Task: estimate the an NMR calculation (GIPAW in r2SCAN-L) result for AgCdF3 (R3c, #161).
Answer: span of ¹¹³Cd's shielding 42 ppm